First-principles data

formula  symmetry  system  functional  result
HFeS<sub>2</sub>  P-1  at a pressure of 6 GPa  DFT (LDA)  electronic density of states near the Fermi level (within about 0.4 eV) 0.417 states/eV per atom
ScH<sub>3</sub>O<sub>3</sub>  P6<sub>3</sub>  cell parameters taken from YH<sub>3</sub>O<sub>3</sub>  DFT-PBEsol  mean electronic dielectric constant ε<sub>∞</sub> 3.861; directionally averaged long-wavelength refractive index 1.965; birefringence Δn (n<sub>e</sub> − n<sub>o</sub>) 0.077